First-principles data

Within HSE06-D3(BJ)//r²SCAN+rVV10, the reaction C-H* + RuO4 → C-(RuO4·H)* on α-cristobalite SiO2(101) with 4.9 OCH3 per nm² (1.63 nm² cell) (remark: r2SCAN+rVV10 missed its lab check on barriers; its electronic state is in doubt) is found to have a reaction barrier from the adsorbed state of 0.93 eV and a transition-state energy relative to the separated reactants of 0.44 eV. Within RPBE//r²SCAN+rVV10, the reaction C4H9S* → C4H9* + S* at a full inhibitor layer of butanethiol (bound by BuSH → C4H9S* + ½ H2; 5.9 per nm²) on pristine Cu(100) (1.01 nm² supercell) (remark: r2SCAN+rVV10 missed its lab check on layers' densities and losses) is found to have an activation energy of 0.79 eV. The reaction C4H10O3P* + H* → C4H10 + HO3P* at a full inhibitor layer of butylphosphonic acid (bound by BuPO3H2 + OH* → PC4H10O3* + H2O; 1.4 per nm²) on amorphous WO3 with 4.1 OH/nm² (model of the native oxide on W) (1.46 nm² supercell) was studied in ωB97M-V//r²SCAN+rVV10 (remark: r2SCAN+rVV10 missed its lab check on layers' densities and losses; a lower path may exist; one patch of a glass that a learned potential made), where its activation energy equals 2.77 eV. Within HSE06-D3(BJ)//r²SCAN+rVV10, the reaction Cl* + Si3H8 → SiH3* + SiH2(SiH3)Cl on Si(100)-(2×1) with two Cl per dimer, one on each dimer atom (1.18 nm² supercell) (remark: r2SCAN+rVV10 missed its lab check on barriers; a higher saddle may lie on the way; a lower path may exist; other bonds change too; the saddle covers only part of the step) is found to have a reaction barrier from the adsorbed state of 1.55 eV and a transition-state energy relative to the separated reactants of 1.14 eV. The reaction Ru(cymene)(chd·H)* + H2 → RuH(cymene)* + chd·H2 on amorphous HfO2 with 6.7 OH per nm², carrying the product of O-H* + Ru(cymene)(chd) → O-Ru(cymene)(chd·H)* (1.19 nm² cell) was studied in rev-vdW-DF2//r²SCAN+rVV10 (remark: not checked against measurements; a lower path may exist; an unconfirmed saddle; one patch of a glass that a learned potential made), where its reaction barrier from the adsorbed state equals 1.23 eV and its transition-state energy relative to the separated reactants equals 1.12 eV. Within r²SCAN+rVV10, the reaction Mo(PhEt)(PhEt·H)* + H2 → MoH(PhEt)* + PhEt·H2 on amorphous Al2O3 carrying chemisorbed O-Mo(PhEt)(PhEt·H)* (from Mo(PhEt)2 + O-H*, H added to one PhEt), 7.2 OH per nm² (2.22 nm² supercell) (remark: not checked against measurements; a lower path may exist; a spin crossing wasn't calculated; a structure isn't fully relaxed; an unconfirmed saddle; its electronic state is in doubt; one patch of a glass that a learned potential made; the saddle may be that of another motion; the slab has a lower form) is found to have a reaction barrier from the adsorbed state of 1.23 eV and a transition-state energy relative to the separated reactants of 1.18 eV. The reaction Si-H* + Ru(tmm)(CO)3 → Si-Ru(CO)3(tmm·H)* (Ru(tmm)(CO)3 = tricarbonyl(trimethylenemethane)ruthenium) on β-Si3N4(0001) functionalized with Si-H (6.0 nm⁻²) and NH (6.0 nm⁻²) (1.50 nm² supercell) was studied in r²SCAN+rVV10 (remark: this method missed its lab check on barriers; from a constrained structure, not a true saddle), where its reaction barrier from the adsorbed state equals 2.00 eV and its transition-state energy relative to the separated reactants equals 1.47 eV. Within optB88-vdW//r²SCAN+rVV10, the reaction Ru(cymene)(chd·H)* + H2 → RuH(cymene)* + chd·H2 on a-Ta2O5 (4.7 OH nm⁻²) bearing O-Ru(cymene)(chd·H)* from O-H* + Ru(cymene)(chd) → O-Ru(cymene)(chd·H)* (1.27 nm² supercell) (remark: not checked against measurements; a higher saddle may lie on the way; a lower path may exist; one patch of a glass that a learned potential made; other bonds change too; the saddle may be that of another motion; the slab has a lower form) is found to have a reaction barrier from the adsorbed state of 1.07 eV, a transition-state energy relative to the separated reactants of 0.91 eV and a maximum activation energy from any minimum along the reaction path of 1.11 eV.